Simulation summary

compound & symmetry & functional & density ρ [g/cm3] & formation energy with respect to competing phases [meV per atom] & crystal binding energy relative to isolated atoms [eV/atom] & N(EF) [per eV per atom] \\
\hline
Hg4Se3IF & P-43m & r²SCAN+rVV10 & 7.61 & 85 & 1.94 & 0.00 \\